DFT results

When a sheet of Sb4S3Te3 [C2/m] (1 layer) is calculated with PBE+D3(BJ) (remark: doubtful), the hole eff. mass (directional harmonic avg.) is 0.927 m₀.
We ran GGA-PBEsol on magnesium metagermanate (MgGeO<sub>3</sub>) [C2/m] (remark: doubtful) and found that its hole eff. mass (directional harmonic avg.) is 7.779 m₀.
We ran DFT-LDA on Ga<sub>4</sub>AlAsP<sub>2</sub>Sb<sub>2</sub> [Cm] and found that its hole eff. mass (directional harmonic avg.) is 0.131 m₀ and its mixing energy relative to Ga<sub>4</sub>AlAs<sub>3</sub>Sb<sub>2</sub> and Ga<sub>4</sub>AlP<sub>3</sub>Sb<sub>2</sub> in the Cm structure is 3.059 meV atom⁻¹.
We ran GFN1-xTB (tight binding) on B<sub>4</sub>P<sub>3</sub>N [Cm] and found that its hole eff. mass (directional harmonic avg.) is 0.351 m₀, its Hill-averaged shear modulus G<sub>H</sub> is 138.3 GPa, its E<sub>VRH</sub> is 333.0 GPa, its largest normal-mode wavenumber at the simulation cell's Brillouin-zone center is 890.7 cm-1, its mixing energy relative to BN and BP in the P63mc structure is 320.4 meV atom⁻¹ and its Poisson's ratio (Hill) is 0.203.
We ran DFT-LDA on an ultrathin sheet of 2H-molybdenum ditelluride [P6<sub>3</sub>/mmc] (N = 3 layers) (remark: doubtful) and found that its hole eff. mass (directional harmonic avg.) is 1.957 m₀.
We ran GGA-PBEsol on a sheet of MoTeSe and found that its hole eff. mass (directional harmonic avg.) is 0.683 m₀.
We ran GGA-PBEsol on an ultrathin sheet of W<sub>2</sub>SeTe<sub>3</sub> [C2/m] (layer number N = 1) and found that its hole eff. mass (directional harmonic avg.) is 0.430 m₀.
When LaLuSc<sub>2</sub>Al<sub>4</sub>O<sub>12</sub> [C2/m] is calculated with optB88-vdW, the hole eff. mass (directional harmonic avg.) is 1.536 m₀.